Relaxed structures from a DFT study of these cases:
- N on As's site with added H near the interface of Al2O3 on As-terminated In0.5Ga0.5As(001)
- N on As's site near the interface of Al2O3 on As-terminated In0.5Ga0.5As(001)

They can include metastable forms and reference structures, such as a clean host or a free molecule. Learned potentials proposed many of the starting structures, and made any amorphous part.

A periodic cell (Al58As55Ga24H5In24NO81, charge +1), relaxed in r2SCAN:
248
Lattice="11.849 0 0 0 11.7451 0 -0.5169 -0.4714 31.2563" pbc="T T T"
As 0.931 0.709 0.231
As 4.14 4.694 0.216
As 7.954 2.053 0.253
As 8.121 7.718 0.267
As 10.643 4.804 0.416
H 5.248 5.715 0.421
As 0.664 6.473 0.516
As 3.468 9.324 0.635
As 9.605 9.677 0.652
In 11.805 2.727 1.574
In 5.793 8.7 1.56
Ga 2.65 11.436 1.612
In 5.728 2.914 1.696
Ga 8.524 -0.022 1.758
Ga 2.623 5.689 1.917
Ga 9.006 5.908 1.875
In 11.692 8.584 1.902
As 4.111 1.274 3.022
As 10.09 1.354 3.124
As 7.393 4.383 3.137
As 4.186 7.168 3.193
As 7.256 10.143 3.222
As 1.421 4.083 3.31
As 1.4 10.103 3.321
As 10.136 7.254 3.53
Ga 8.701 2.79 4.597
In 5.661 11.635 4.649
Ga 2.856 2.692 4.682
In 5.713 5.691 4.701
Ga 2.813 8.608 4.692
In 11.59 11.588 4.683
In 11.723 5.611 4.786
Ga 8.651 8.716 4.778
As 1.434 1.26 6.138
As 7.337 1.309 6.104
As 4.173 4.17 6.178
As 10.038 4.189 6.18
As 1.46 7.147 6.186
As 7.287 7.194 6.179
As 4.136 10.122 6.16
As 10.044 10.138 6.216
In 5.78 2.738 7.644
In 11.704 2.743 7.614
Ga 2.8 5.663 7.616
Ga 8.674 5.707 7.601
In 11.669 8.619 7.627
Ga 2.768 11.553 7.633
Ga 8.677 11.594 7.627
In 5.727 8.676 7.661
As 4.161 1.274 9.104
As 10.083 1.279 9.067
As 1.435 4.23 9.109
As 7.333 4.255 9.107
As 4.136 7.147 9.081
As 10.037 7.156 9.09
As 1.419 10.086 9.109
As 7.346 10.116 9.145
Ga 8.742 2.765 10.488
In 11.616 5.668 10.542
Ga 2.772 8.584 10.548
Ga 2.831 2.771 10.556
In 5.711 5.717 10.578
Ga 8.688 8.597 10.609
In 5.749 11.58 10.61
In 11.668 11.564 10.555
As 1.43 1.334 11.978
As 7.397 1.371 12.011
As 10.09 4.126 12.034
As 1.361 7.121 11.999
As 4.196 10.005 12.004
As 10.081 10.097 12.037
As 4.186 4.229 12.118
As 7.333 7.062 12.119
Ga 2.845 -0.164 13.308
Ga 8.776 -0.08 13.442
Ga 8.627 5.407 13.523
Ga 2.649 5.628 13.483
In -0.218 8.571 13.501
In -0.12 2.745 13.552
In 5.975 2.897 13.58
In 5.799 8.614 13.586
As 4.218 1.298 14.771
N 7.614 4.111 14.768
As 1.365 10.276 14.774
As 9.916 7.013 14.876
As 3.907 7.211 14.867
As 7.416 10.258 14.898
As 10.117 1.326 15.057
As 1.353 4.241 15.132
H 7.056 4.749 15.343
Ga 8.581 2.968 16.105
Ga 2.764 2.534 16.343
Ga 8.805 8.741 16.258
Ga 2.789 8.966 16.27
In 5.649 -0.174 16.378
In 11.523 5.786 16.534
In -0.131 -0.215 16.599
In 4.947 6.024 16.89
As 0.741 8.004 17.504
As 6.528 8.011 17.527
H 8.46 0.558 17.639
As 2.106 0.587 17.722
As 7.296 1.534 17.674
As 4.543 3.604 17.669
As 10.606 9.464 17.898
As 4.628 9.663 17.868
As 9.947 4.519 18.222
H 1.061 7.739 18.961
Al 3.016 3.967 19.424
O 9.605 -0.19 19.685
O 1.413 4.689 19.726
Al -0.176 3.784 19.835
O 6.878 5.925 19.819
O -0.003 1.995 19.919
Al 6.916 7.87 19.921
Al 1.571 1.082 20.023
Al 8.64 5.742 19.964
Al 7.447 1.816 20.15
O 6.946 9.646 20.173
O 4.51 0.358 20.31
O 8.768 7.521 20.387
Al 10.397 1.098 20.467
O 9.119 2.377 20.5
O 2.773 2.486 20.495
O 3.826 5.186 20.53
Al 8.343 10.71 20.47
Al 5.636 10.847 20.62
O 6.047 2.809 20.706
Al 4.463 1.949 20.82
O 7.131 0.217 20.864
Al 5.476 5.774 20.876
Al 2.131 5.864 21.021
O 5.453 7.542 21.084
O 1.151 -0.088 21.238
O 2.64 7.54 21.388
O 11.149 3.891 21.571
O 8.741 4.993 21.597
O 0.389 6.417 21.578
Al 9.848 8.28 21.645
O -0.297 8.924 21.815
O 9.141 9.917 21.839
Al 9.332 3.354 22.006
Al 4.141 8.347 22.01
O 4.752 10.059 22.014
O 10.506 0.788 22.248
Al 0.669 10.436 22.337
O 6.232 5.153 22.399
Al 1.086 7.884 22.367
O 4.361 2.698 22.504
Al 6.161 3.355 22.459
O 1.987 4.805 22.496
O 7.786 2.59 22.631
Al 0.176 5.023 22.616
Al 2.719 3.291 22.893
Al 7.923 5.928 22.92
O 9.296 7.193 22.972
O 1.951 9.428 23.005
Al 9.743 10.887 23.188
Al 11.413 1.877 23.332
O 1.246 2.462 23.342
Al 4.8 11.001 23.577
O 5.89 0.784 23.7
O 10.101 3.035 23.665
O 4.106 7.735 23.71
O 11.42 10.762 23.782
O 8.479 0.055 23.986
Al 7.476 1.508 23.999
O 3.544 0.535 24.13
O 1.232 7.337 24.071
O 7.097 7.101 24.203
O 6.101 3.174 24.304
O -0.399 5.196 24.311
O 8.306 4.88 24.385
O 6.149 10.056 24.372
Al 4.646 1.951 24.458
O 9.073 9.471 24.498
Al 8.821 7.749 24.609
Al 2.586 8.594 24.553
O 3.237 3.327 24.668
Al 5.404 7.205 24.776
O 3.778 9.983 24.842
Al 9.958 4.324 24.902
O -0.053 1.403 25.011
Al 7.738 10.479 24.957
Al 6.681 4.632 25.119
Al 1.496 2.38 25.256
O 5.128 5.503 25.277
Al 0.811 6.133 25.308
Al -0.139 -0.294 25.383
Al 3.026 -0.294 25.677
O 7.897 1.673 25.797
Al 3.619 4.647 25.848
O 2.461 5.903 25.933
O 9.581 6.987 25.942
O 1.355 10.74 25.914
Al 5.34 9.864 25.99
O 2.461 1.3 26.3
O 4.953 1.967 26.271
O 0.96 3.668 26.276
O 5.343 8.106 26.31
O 2.246 8.441 26.313
O 9.857 3.467 26.443
O 10.311 0.029 26.471
Al 9.536 1.67 26.587
O 7.138 10.261 26.592
Al 6.566 2.322 26.782
O 6.818 4.087 26.762
O 0.296 6.727 26.898
O 4.423 11.112 26.882
Al 10.581 7.558 27.249
O 11.152 9.254 27.261
Al 1.145 9.556 27.335
O 3.523 3.859 27.468
Al 2.143 6.983 27.476
Al 3.505 2.037 27.555
Al 1.1 3.653 28.007
Al 5.213 7.619 28.042
Al 10.637 10.827 27.989
O 3.842 6.52 28.234
Al 9.696 3.704 28.302
Al 7.712 10.009 28.258
O 9.389 1.925 28.359
O 6.912 2.018 28.445
Al 6.761 4.846 28.357
O 6.596 6.582 28.424
O 8.431 8.453 28.359
O 0.481 11.136 28.362
O 1.865 2.131 28.639
O 11.351 4.099 28.705
O 1.682 5.299 28.708
O 1.779 8.446 28.656
O 9.066 11.106 28.731
Al 4.762 11.211 28.651
O 8.471 4.909 28.763
O 10.351 6.752 28.839
O 4.71 9.154 28.783
O 4.468 1.333 28.908
Al 3.625 4.894 28.992
O 6.56 11.16 29.009
Al 8.45 6.853 29.102
Al 8.012 0.795 29.214
O 5.434 4.095 29.231
O 2.986 11.034 29.193
Al 1.562 0.452 29.359
Al -0.085 5.728 29.367
Al 3.066 9.27 29.586
Al 5.678 2.351 29.717
H 9.517 9.411 30.481

A periodic cell (Al58As55Ga24H5In24NO81, charge +1), relaxed in r2SCAN:
248
Lattice="11.849 0 0 0 11.7451 0 -0.5169 -0.4714 31.2563" pbc="T T T"
As 0.921 0.698 0.221
As 4.13 4.683 0.212
As 7.957 2.056 0.267
As 8.105 7.707 0.26
As 10.611 4.768 0.407
H 5.237 5.698 0.448
As 0.632 6.44 0.518
As 3.448 9.301 0.629
As 9.586 9.664 0.657
In 11.778 2.699 1.576
In 5.769 8.678 1.561
Ga 2.624 11.409 1.61
In 5.703 2.886 1.696
Ga 8.506 11.706 1.759
Ga 2.597 5.66 1.911
Ga 8.978 5.882 1.864
In 11.664 8.552 1.904
As 4.082 1.246 3.018
As 10.065 1.328 3.131
As 7.36 4.359 3.136
As 4.157 7.139 3.19
As 7.233 10.12 3.219
As 1.394 4.056 3.306
As 1.371 10.073 3.318
As 10.104 7.223 3.527
Ga 8.665 2.762 4.594
In 5.628 11.602 4.646
Ga 2.821 2.658 4.679
In 5.673 5.656 4.704
Ga 2.779 8.572 4.687
In 11.556 11.549 4.684
In 11.687 5.576 4.78
Ga 8.617 8.685 4.775
As 1.397 1.224 6.134
As 7.3 1.278 6.1
As 4.128 4.136 6.181
As 10.002 4.156 6.176
As 1.421 7.111 6.18
As 7.254 7.159 6.174
As 4.103 10.084 6.152
As 10.008 10.103 6.218
In 5.737 2.7 7.641
In 11.658 2.701 7.608
Ga 2.742 5.619 7.621
Ga 8.638 5.673 7.599
In 11.631 8.576 7.625
Ga 2.728 11.509 7.622
Ga 8.637 11.562 7.625
In 5.686 8.631 7.654
As 4.11 1.231 9.092
As 10.041 1.245 9.071
As 1.362 4.189 9.122
As 7.294 4.218 9.096
As 4.088 7.101 9.069
As 10.009 7.11 9.095
As 1.379 10.044 9.103
As 7.308 10.071 9.133
Ga 2.757 2.707 10.542
Ga 8.707 2.747 10.49
Ga 2.723 8.528 10.538
In 11.626 11.519 10.549
In 11.54 5.609 10.594
In 5.661 5.668 10.563
Ga 8.655 8.555 10.597
In 5.699 11.53 10.586
As 1.359 1.29 11.995
As 7.355 1.322 11.97
As 1.333 7.064 12.015
As 4.139 9.963 11.978
As 10.045 10.049 12.031
As 9.957 4.118 12.106
As 4.117 4.167 12.074
As 7.272 7.033 12.092
Ga 2.777 11.504 13.293
Ga 8.744 -0.102 13.412
In 5.882 2.808 13.511
Ga 2.645 5.578 13.491
In 11.572 8.495 13.497
In 5.756 8.591 13.541
In -0.185 2.741 13.56
Ga 8.39 5.366 13.614
As 4.173 1.197 14.743
As 1.371 10.141 14.777
N 7.259 4.178 14.858
As 9.851 6.924 14.869
As 4.057 7.036 14.894
As 7.399 10.226 14.852
As 10.025 1.329 15.042
As 1.345 4.18 15.149
Ga 8.313 2.943 15.981
In 5.538 5.122 15.962
Ga 8.838 8.733 16.188
Ga 2.748 2.408 16.347
Ga 2.819 8.79 16.271
In 5.637 -0.231 16.367
In 11.478 5.718 16.539
In -0.162 11.482 16.556
H 6.126 6.747 17.247
As 0.712 7.942 17.488
H 8.512 0.573 17.585
As 6.639 8.163 17.564
As 2.064 0.481 17.718
As 7.287 1.467 17.686
As 4.563 3.396 17.664
As 10.589 9.431 17.862
As 4.585 9.609 17.855
As 9.937 4.514 18.278
H 0.999 7.67 18.951
Al 3.046 4.022 19.359
O 9.651 -0.158 19.684
O 1.443 4.729 19.712
Al -0.151 3.831 19.845
O 6.914 5.991 19.805
O 0.03 2.037 19.914
Al 1.591 1.106 20.001
Al 8.681 5.787 19.973
Al 6.962 7.915 19.963
Al 7.48 1.841 20.159
O 6.978 9.701 20.171
O 4.578 0.387 20.296
O 2.808 2.508 20.393
O 8.794 7.568 20.417
Al 10.433 1.138 20.464
O 9.146 2.405 20.511
O 3.862 5.228 20.475
Al 8.394 10.748 20.476
O 6.083 2.846 20.69
Al 5.7 10.904 20.679
Al 4.488 1.995 20.761
O 7.193 0.254 20.915
Al 5.505 5.816 20.85
Al 2.167 5.895 21.001
O 5.487 7.587 21.093
O 1.182 -0.045 21.245
O 2.675 7.569 21.387
O 11.188 3.907 21.595
O 8.767 5.031 21.607
O 0.422 6.445 21.576
Al 9.885 8.315 21.667
O -0.26 8.956 21.813
O 9.178 9.953 21.849
Al 9.353 3.39 22.012
Al 4.167 8.384 22.015
O 4.787 10.098 22.031
O 10.538 0.827 22.25
Al 0.703 10.47 22.336
Al 6.172 3.391 22.446
O 6.25 5.19 22.38
Al 1.121 7.912 22.362
O 4.37 2.734 22.464
O 2.033 4.845 22.484
O 7.802 2.632 22.633
Al 0.217 5.055 22.621
Al 2.758 3.34 22.917
Al 7.944 5.963 22.926
O 9.328 7.224 22.987
O 1.987 9.458 23
Al 9.775 10.94 23.186
Al 11.442 1.931 23.324
O 1.277 2.516 23.351
Al 4.821 11.037 23.593
O 5.911 0.819 23.703
O 10.114 3.067 23.676
O 4.133 7.77 23.715
O 11.448 10.788 23.781
O 8.505 0.093 23.99
Al 7.498 1.545 23.996
O 3.566 0.571 24.14
O 1.26 7.369 24.069
O 7.12 7.143 24.199
O 6.107 3.211 24.294
O -0.368 5.225 24.314
O 8.321 4.914 24.393
O 6.174 10.096 24.382
Al 4.673 1.98 24.469
O 9.098 9.506 24.509
Al 8.845 7.784 24.617
Al 2.613 8.627 24.554
O 3.277 3.362 24.676
Al 5.431 7.241 24.78
O 3.802 10.017 24.848
Al 9.978 4.361 24.908
O -0.025 1.432 24.999
Al 7.766 10.516 24.963
Al 6.699 4.654 25.125
Al 1.516 2.408 25.262
O 5.154 5.54 25.285
Al 0.834 6.17 25.309
Al -0.116 -0.26 25.38
Al 3.047 -0.263 25.685
O 7.914 1.706 25.799
Al 3.647 4.682 25.859
O 2.482 5.931 25.936
O 9.601 7.013 25.947
O 1.377 10.769 25.913
Al 5.366 9.899 25.999
O 2.482 1.331 26.306
O 4.977 1.99 26.278
O 0.985 3.693 26.284
O 5.366 8.141 26.315
O 2.267 8.471 26.312
O 9.877 3.5 26.448
O 10.337 0.066 26.472
Al 9.554 1.704 26.589
O 7.162 10.297 26.599
Al 6.587 2.344 26.796
O 6.83 4.108 26.767
O 0.317 6.759 26.902
O 4.441 11.139 26.893
Al 10.601 7.588 27.253
O 11.17 9.285 27.262
Al 1.163 9.585 27.332
O 3.548 3.887 27.475
Al 2.165 7.014 27.478
Al 3.526 2.065 27.563
Al 1.12 3.678 28.015
Al 5.232 7.648 28.046
Al 10.661 10.861 27.99
O 3.861 6.548 28.237
Al 9.715 3.73 28.311
Al 7.734 10.038 28.264
O 9.406 1.952 28.361
Al 6.777 4.871 28.36
O 6.613 6.607 28.415
O 8.445 8.478 28.365
O 0.508 11.163 28.357
O 6.932 2.048 28.46
O 1.885 2.157 28.649
O 11.371 4.127 28.709
O 1.702 5.328 28.712
O 1.796 8.475 28.653
O 9.088 11.134 28.734
Al 4.781 11.236 28.662
O 8.488 4.939 28.759
O 10.37 6.78 28.841
O 4.727 9.18 28.792
O 4.488 1.359 28.913
Al 3.643 4.922 28.999
O 6.58 11.186 29.015
Al 8.464 6.875 29.099
Al 8.032 0.82 29.223
O 5.453 4.126 29.244
O 3.009 11.06 29.212
Al 1.581 0.475 29.367
Al -0.063 5.758 29.361
Al 3.081 9.293 29.592
Al 5.693 2.379 29.729
H 9.504 9.405 30.489

A periodic cell (Al58As55Ga24H5In24NO81, charge +1), relaxed in r2SCAN:
248
Lattice="11.849 0 0 0 11.7451 0 -0.5169 -0.4714 31.2563" pbc="T T T"
As 0.927 0.717 0.228
As 4.134 4.699 0.215
As 7.946 2.059 0.254
As 8.11 7.72 0.265
As 10.626 4.801 0.416
H 5.242 5.72 0.428
As 0.648 6.469 0.516
As 3.455 9.324 0.634
As 9.591 9.68 0.657
In 11.787 2.725 1.578
In 5.778 8.698 1.566
Ga 2.635 11.436 1.615
In 5.714 2.916 1.699
Ga 8.509 -0.019 1.761
Ga 2.609 5.687 1.915
Ga 8.991 5.909 1.876
In 11.677 8.581 1.905
As 4.094 1.276 3.027
As 10.071 1.355 3.133
As 7.373 4.386 3.147
As 4.167 7.167 3.2
As 7.24 10.145 3.227
As 1.404 4.084 3.312
As 1.383 10.103 3.326
As 10.12 7.254 3.534
Ga 8.679 2.792 4.606
Ga 2.834 2.692 4.688
In 5.689 5.692 4.715
Ga 2.793 8.606 4.699
In 5.642 11.635 4.656
In 11.57 11.585 4.691
In 11.705 5.609 4.79
Ga 8.633 8.717 4.781
As 1.41 1.262 6.147
As 7.313 1.312 6.116
As 4.142 4.172 6.192
As 10.017 4.193 6.188
As 1.437 7.145 6.196
As 7.268 7.2 6.188
As 4.117 10.12 6.168
As 10.021 10.137 6.226
In 11.675 2.744 7.624
Ga 2.765 5.659 7.638
Ga 8.651 5.712 7.613
In 11.645 8.615 7.637
Ga 2.747 11.553 7.637
Ga 8.653 11.594 7.638
In 5.753 2.742 7.656
In 5.71 8.681 7.675
As 4.132 1.272 9.113
As 10.053 1.282 9.081
As 1.386 4.231 9.14
As 7.312 4.259 9.115
As 4.122 7.139 9.086
As 10.017 7.156 9.112
As 1.394 10.086 9.114
As 7.323 10.125 9.17
Ga 8.711 2.768 10.504
Ga 2.756 8.579 10.538
In 5.735 -0.137 10.635
Ga 2.789 2.755 10.565
In 5.688 5.708 10.596
In 11.554 5.653 10.6
Ga 8.668 8.598 10.627
In 11.642 11.566 10.559
As 1.38 1.335 12.006
As 1.359 7.112 12.003
As 4.166 10.016 11.989
As 7.35 1.425 12.051
As 9.981 4.135 12.104
As 4.154 4.203 12.108
As 7.295 7.075 12.145
As 10.038 10.127 12.059
Ga 2.819 -0.171 13.304
In -0.167 8.653 13.449
Ga 8.764 -0.004 13.465
Ga 2.678 5.631 13.484
In -0.169 2.764 13.582
Ga 8.392 5.345 13.618
In 5.723 8.606 13.58
In 5.925 2.957 13.664
As 10.126 6.775 14.68
As 4.21 1.26 14.761
As 1.425 10.23 14.82
As 7.366 10.307 14.85
As 4.043 7.051 14.919
N 7.306 4.305 14.975
As 10.037 1.407 15.108
As 1.405 4.199 15.132
H 9.17 7.53 15.643
Ga 8.37 3.076 16.114
In 5.752 5.536 16.289
Ga 2.861 8.812 16.257
In 5.596 -0.203 16.406
Ga 2.831 2.503 16.365
In -0.117 -0.173 16.575
In -0.252 5.689 16.575
Ga 8.592 9.095 16.558
As 6.571 7.909 17.494
As 0.734 7.968 17.475
H 8.484 0.593 17.583
As 2.118 0.561 17.723
As 7.265 1.499 17.69
As 4.613 3.541 17.667
As 4.648 9.545 17.845
As 10.664 9.514 17.942
As 9.935 4.516 18.235
H 1.021 7.691 18.938
Al 3.047 3.999 19.367
O 9.618 -0.19 19.673
O 1.429 4.7 19.703
Al -0.158 3.792 19.83
O 6.902 5.929 19.822
O 0.008 2.001 19.904
Al 6.934 7.869 19.906
Al 1.586 1.093 20.012
Al 8.663 5.754 19.971
O 6.959 9.655 20.134
Al 7.459 1.807 20.155
O 4.549 0.364 20.286
O 2.79 2.501 20.442
O 8.786 7.534 20.385
Al 10.41 1.101 20.456
O 9.13 2.375 20.497
O 3.841 5.198 20.509
Al 8.361 10.709 20.468
Al 5.665 10.858 20.634
O 6.072 2.815 20.698
Al 4.478 1.969 20.765
O 7.159 0.212 20.895
Al 5.489 5.78 20.859
Al 2.149 5.867 21.004
O 5.47 7.552 21.07
O 1.163 -0.073 21.236
O 2.654 7.546 21.38
O 11.168 3.889 21.567
O 8.76 4.999 21.601
O 0.401 6.422 21.567
Al 9.864 8.284 21.647
O -0.282 8.932 21.805
O 9.153 9.92 21.837
Al 9.343 3.357 22.002
Al 4.156 8.351 21.999
O 4.77 10.065 22.01
O 10.519 0.791 22.239
Al 0.682 10.445 22.331
Al 6.166 3.359 22.448
O 6.241 5.159 22.39
Al 1.102 7.889 22.355
O 4.367 2.699 22.476
O 2.004 4.813 22.482
O 7.795 2.598 22.63
Al 0.192 5.029 22.608
Al 2.737 3.301 22.884
Al 7.931 5.931 22.917
O 9.305 7.199 22.971
O 1.964 9.435 22.996
Al 9.753 10.895 23.184
Al 11.429 1.886 23.317
O 1.261 2.474 23.332
Al 4.809 11.007 23.576
O 5.9 0.789 23.701
O 10.113 3.038 23.659
O 4.119 7.743 23.702
O 11.43 10.764 23.777
O 8.49 0.062 23.985
Al 7.484 1.514 23.994
O 3.552 0.541 24.126
O 1.244 7.343 24.061
O 7.105 7.107 24.2
O 6.103 3.181 24.295
O -0.388 5.202 24.303
O 8.314 4.884 24.383
O 6.158 10.061 24.37
Al 4.655 1.955 24.452
Al 2.597 8.601 24.545
O 9.081 9.477 24.496
Al 8.828 7.755 24.606
O 3.252 3.335 24.658
Al 5.413 7.212 24.772
O 3.787 9.99 24.838
Al 9.968 4.327 24.895
O -0.038 1.406 24.995
Al 7.747 10.486 24.955
Al 6.687 4.635 25.113
Al 1.505 2.386 25.247
O 5.135 5.511 25.274
Al 0.819 6.144 25.3
Al -0.13 -0.287 25.376
Al 3.034 -0.287 25.673
O 7.902 1.68 25.794
Al 3.627 4.653 25.842
O 2.467 5.907 25.927
O 9.586 6.995 25.941
O 1.363 10.747 25.911
Al 5.348 9.871 25.988
O 2.469 1.307 26.294
O 4.959 1.971 26.267
O 0.968 3.671 26.27
O 5.35 8.113 26.307
O 2.252 8.447 26.305
O 9.865 3.473 26.437
O 10.323 0.041 26.467
Al 9.54 1.677 26.585
O 7.145 10.269 26.59
Al 6.571 2.327 26.781
O 6.821 4.092 26.757
O 0.303 6.735 26.891
O 4.428 11.116 26.881
Al 10.588 7.565 27.246
O 11.158 9.262 27.257
Al 1.151 9.562 27.328
Al 3.51 2.044 27.55
O 3.529 3.865 27.464
Al 2.149 6.99 27.47
Al 1.105 3.659 28.002
Al 5.218 7.626 28.04
Al 10.645 10.837 27.986
O 3.847 6.527 28.23
Al 9.701 3.711 28.296
Al 7.718 10.018 28.256
O 9.392 1.933 28.356
O 6.917 2.027 28.444
Al 6.765 4.851 28.353
O 6.601 6.588 28.419
O 8.434 8.461 28.362
O 0.489 11.142 28.36
O 1.871 2.137 28.635
O 1.786 8.453 28.649
Al 4.767 11.217 28.65
O 11.356 4.105 28.702
O 1.686 5.306 28.704
O 9.072 11.116 28.727
O 8.475 4.917 28.756
O 10.357 6.759 28.835
O 4.715 9.159 28.784
O 4.472 1.34 28.903
Al 3.63 4.901 28.988
O 6.566 11.168 29.007
Al 8.453 6.858 29.098
Al 8.017 0.803 29.213
O 5.437 4.104 29.23
O 2.993 11.041 29.197
Al 1.568 0.459 29.358
Al -0.079 5.735 29.363
Al 3.069 9.276 29.585
Al 5.681 2.358 29.715
H 9.506 9.416 30.487

A periodic cell (Al58As55Ga24H5In24NO81, charge +1), relaxed in r2SCAN:
248
Lattice="11.849 0 0 0 11.7451 0 -0.5169 -0.4714 31.2563" pbc="T T T"
As 0.897 0.745 0.213
As 4.125 4.733 0.227
As 7.943 2.082 0.264
As 8.088 7.756 0.254
As 10.615 4.849 0.419
H 5.236 5.751 0.435
As 0.641 6.513 0.521
As 3.429 9.36 0.644
As 9.567 9.714 0.653
In 11.77 2.762 1.565
In 5.752 8.736 1.567
Ga 2.607 11.478 1.607
In 5.691 2.952 1.7
Ga 8.494 0.016 1.766
Ga 2.591 5.73 1.919
Ga 8.963 5.957 1.867
In 11.652 8.625 1.901
As 4.056 1.325 3.015
As 10.049 1.405 3.124
As 7.342 4.439 3.127
As 4.14 7.213 3.198
As 7.207 10.193 3.218
As 1.374 4.128 3.303
As 1.351 10.154 3.315
As 10.083 7.307 3.524
In 5.604 -0.057 4.639
Ga 8.644 2.852 4.581
Ga 2.799 2.743 4.683
In 5.66 5.738 4.708
Ga 2.757 8.659 4.684
In 11.54 11.636 4.683
In 11.665 5.656 4.771
Ga 8.598 8.774 4.775
As 1.366 1.322 6.137
As 7.266 1.388 6.082
As 4.068 10.186 6.145
As 4.096 4.235 6.181
As 9.963 4.257 6.165
As 1.383 7.209 6.165
As 7.221 7.263 6.176
As 9.976 10.207 6.215
Ga 8.603 -0.058 7.607
In 5.707 2.805 7.639
In 11.611 2.802 7.596
Ga 2.701 5.728 7.608
Ga 8.604 5.78 7.598
In 11.598 8.675 7.615
Ga 2.702 11.615 7.623
In 5.657 8.753 7.652
As 4.037 7.229 9.044
As 4.077 1.345 9.092
As 9.995 1.361 9.075
As 1.299 4.307 9.093
As 7.268 4.318 9.099
As 9.961 7.234 9.088
As 1.332 10.161 9.09
As 7.26 10.238 9.115
In 11.582 -0.112 10.545
Ga 2.689 2.827 10.501
Ga 8.669 2.851 10.521
In 5.614 5.789 10.515
Ga 2.677 8.658 10.524
In 5.69 -0.047 10.624
In 11.476 5.711 10.583
Ga 8.618 8.74 10.552
As 4.085 10.123 11.95
As 1.297 1.424 11.983
As 4.025 4.306 11.991
As 1.25 7.202 11.973
As 7.185 7.271 11.98
As 7.304 1.505 12.069
As 9.886 4.259 12.136
As 9.991 10.204 12.051
Ga 2.733 -0.091 13.287
Ga 2.587 5.722 13.411
Ga 8.657 0.004 13.486
In 5.77 3.094 13.516
Ga 8.274 5.671 13.484
In 11.514 8.624 13.494
In 5.662 8.735 13.524
In -0.218 2.886 13.574
N 6.939 4.679 14.62
As 4.162 1.343 14.717
As 3.949 7.164 14.819
As 1.384 10.208 14.758
As 9.784 7.063 14.865
As 7.368 10.278 14.889
As 10.169 1.324 15.14
As 1.386 4.273 15.104
H 7.55 4.098 15.204
In 5.59 5.696 16.207
Ga 2.823 8.846 16.234
In 5.531 -0.216 16.303
Ga 8.731 8.77 16.312
Ga 2.823 2.554 16.376
In 11.501 5.796 16.374
In -0.037 11.457 16.6
Ga 9.172 2.508 17.008
As 6.584 7.907 17.443
As 0.702 7.963 17.461
As 4.649 3.614 17.601
As 2.165 0.575 17.711
H 8.236 0.155 17.829
As 4.66 9.548 17.81
As 7.244 1.32 17.867
As 10.607 9.463 17.901
As 10.088 4.514 18.271
H 1.002 7.608 18.903
Al 3.117 3.977 19.356
O 9.683 -0.209 19.73
O 1.498 4.673 19.727
O 6.931 5.888 19.799
O 0.065 1.976 19.936
Al -0.053 3.757 19.889
Al 6.966 7.842 19.855
Al 1.639 1.052 20.004
Al 8.67 5.696 19.99
O 7.011 9.626 20.121
O 4.627 0.324 20.331
Al 7.508 1.739 20.311
O 2.854 2.461 20.404
O 8.835 7.474 20.366
Al 10.481 1.07 20.512
O 9.193 2.348 20.53
O 3.891 5.163 20.528
Al 8.422 10.664 20.484
O 6.098 2.777 20.732
Al 5.737 10.818 20.688
Al 4.51 1.926 20.805
Al 5.531 5.757 20.855
O 7.23 0.137 21.03
Al 2.206 5.838 21.018
O 5.519 7.528 21.058
O 1.199 -0.102 21.238
O 2.704 7.518 21.391
O 11.219 3.873 21.601
O 8.79 4.963 21.614
O 0.447 6.397 21.569
Al 9.911 8.237 21.635
O -0.241 8.9 21.807
O 9.198 9.864 21.855
Al 9.39 3.333 22.03
Al 4.209 8.316 22.008
O 4.818 10.026 22.039
O 10.57 0.773 22.284
Al 0.711 10.421 22.339
O 6.278 5.141 22.39
Al 1.148 7.868 22.356
O 4.385 2.678 22.503
Al 6.187 3.344 22.47
O 2.048 4.8 22.507
O 7.82 2.555 22.618
Al 0.239 5.023 22.635
Al 2.772 3.297 22.94
Al 7.958 5.909 22.928
O 9.334 7.17 22.971
O 1.997 9.414 23.005
Al 9.777 10.833 23.218
Al -0.387 1.875 23.356
O 1.293 2.467 23.367
Al 4.838 10.982 23.597
O 5.928 0.768 23.726
O 10.138 3.023 23.688
O 4.157 7.72 23.713
O -0.389 10.722 23.797
O 8.524 0.032 24.002
Al 7.519 1.483 24.004
O 3.581 0.521 24.145
O 1.28 7.317 24.061
O 7.136 7.088 24.208
O 6.138 3.165 24.305
O -0.357 5.188 24.32
O 8.34 4.862 24.391
O 6.187 10.038 24.391
Al 4.686 1.933 24.476
O 9.105 9.452 24.514
Al 8.858 7.729 24.608
Al 2.628 8.581 24.552
O 3.289 3.322 24.694
Al 5.447 7.199 24.791
Al 9.997 4.322 24.92
O 3.815 9.97 24.855
O -0.005 1.381 25.022
Al 7.773 10.466 24.978
Al 6.717 4.618 25.131
Al 1.53 2.366 25.281
O 5.168 5.497 25.289
Al 0.849 6.134 25.314
Al -0.108 -0.313 25.393
Al 3.061 -0.306 25.692
O 7.932 1.666 25.802
Al 3.661 4.645 25.87
O 2.493 5.891 25.944
O 9.617 6.963 25.939
O 1.392 10.731 25.924
Al 5.375 9.856 26.008
O 2.5 1.289 26.316
O 4.989 1.958 26.285
O 0.988 3.655 26.292
O 5.377 8.098 26.325
O 2.272 8.427 26.31
O 10.341 0.024 26.478
O 9.889 3.462 26.457
Al 9.566 1.664 26.604
O 7.167 10.263 26.61
Al 6.602 2.31 26.793
O 6.847 4.075 26.773
O 0.324 6.725 26.899
O 4.456 11.102 26.896
Al 10.606 7.551 27.249
O 11.176 9.249 27.257
Al 1.171 9.546 27.335
O 3.557 3.855 27.485
Al 2.169 6.976 27.486
Al 3.535 2.034 27.571
Al 1.122 3.652 28.023
Al 10.663 10.82 27.997
Al 5.236 7.615 28.059
O 3.866 6.515 28.243
Al 9.72 3.701 28.319
Al 7.738 10.008 28.276
O 9.416 1.923 28.375
Al 6.783 4.839 28.368
O 6.619 6.576 28.426
O 8.456 8.449 28.355
O 0.507 11.125 28.365
O 6.941 2.009 28.454
O 1.892 2.131 28.648
O -0.474 4.097 28.725
O 1.702 5.302 28.715
O 1.804 8.442 28.655
O 9.092 11.107 28.74
Al 4.787 11.208 28.668
O 8.493 4.909 28.768
O 10.371 6.75 28.837
O 4.727 9.149 28.801
O 4.495 1.329 28.92
Al 3.648 4.894 29.009
O 6.585 11.154 29.03
Al 8.468 6.852 29.105
Al 8.039 0.793 29.236
O 5.458 4.093 29.249
O 3.007 11.038 29.199
Al 1.577 0.453 29.364
Al -0.067 5.732 29.378
Al 3.078 9.274 29.596
Al 5.707 2.348 29.727
H 9.485 9.456 30.486
